First-principles data

crystal, symmetry, case, functional, result
tetragonal PtS, No. 84, -, G0W0 from r²SCAN (with r²SCAN's spin-orbit coupling added), "calculated lowest direct energy gap at the G0W0 level including spin–orbit interaction 0.85 eV; calculated direct QP gap minus fundamental QP gap (G_0W_0, SOC included) 0.00 eV"
cubic ThRhSb, No. 216, (310) surface, DFT (r2SCAN), surface energy per unit area 1.23 J/m²
MgZrO3, R-3, -, hybrid DFT (HSE06), calculated electronic band gap 6.21 eV
monoclinic ZnMnIn₄S₈, No. 8, -, r²SCAN+rVV10, magnetic moment per atom 0.00 Bohr magnetons per atom